a-InGaZnO4 at a low density of 4.75 g/cm³, O atom (bonded to 2 In and 1 Ga at 1.84 to 2.12 Å), defect-free, quenched sample 5
functional: LAK on r²SCAN geometries
remark: such values missed their lab check; a learned potential made the glass
¹⁷O quadrupole coupling C_Q (eQV_zz/h): 4.70 MHz

hydroxylated α-quartz SiO2(0001) (9.7 geminal silanols/nm²), etch step (*O)2SiF2 + H2O(g) + H2O(g) → (*O)SiF2(OH) + *OH + H2O(g) (H2O breaking the Si-O back bond, with a second H2O as the proton's relay), 1.44 nm² cell
functional: r²SCAN+rVV10
remark: charges from the smooth valence density
Bader charge on the reacting Si in the TS: 3.27 e